Task: estimate the r2SCAN result for Hg8Ir8O27 [P-4m2].
Answer: formation energy -0.70 eV per atom

Task: estimate the r2SCAN result for CaMg2B30C6N24 [P-3].
Answer: formation energy -1.04 eV per atom

Task: estimate the r2SCAN result for Ti7In2SnB6N2 [P3m1].
Answer: formation energy -1.06 eV per atom

Q: What does r2SCANh give for Ga3BO6 [Pnma]?
A: The formation energy is -2.22 eV per atom.

Task: estimate the r2SCAN result for half-Heusler ZrPtSn.
Answer: formation energy -1.15 eV per atom

Task: estimate the PBEsol result for CsZr4N5 [R-3m].
Answer: formation energy -1.56 eV per atom

Task: estimate the r2SCAN result for CsLuHf2O6 [R-3].
Answer: formation energy -3.43 eV per atom

Q: What does r2SCAN give for LuMnB2 [Pnma]?
A: The formation energy is -0.54 eV per atom.

Task: estimate the r2SCAN+rVV10 result for GaO(NH2) [Pmm2].
Answer: formation energy -0.94 eV per atom

Task: estimate the r2SCAN+U result for K3VO4 [P2_13].
Answer: formation energy -2.30 eV per atom

Task: estimate the r2SCAN+rVV10 result for AcCdAsSe [Pmmn].
Answer: formation energy -1.36 eV per atom

Task: estimate the r2SCAN result for AuHf3N2 [P63/mmc].
Answer: formation energy -1.39 eV per atom

Q: What does HSEsol give for Ag7BeCdIn23As16Se16 [P1]?
A: The formation energy is -0.44 eV per atom.

Task: estimate the r2SCAN result for NdVO3 [Pnma].
Answer: formation energy -3.24 eV per atom

Task: estimate the r2SCAN+rVV10 result for LiAgF6 [R-3].
Answer: formation energy -1.47 eV per atom

Task: estimate the r2SCAN result for Zr4O [R-3m].
Answer: formation energy -1.01 eV per atom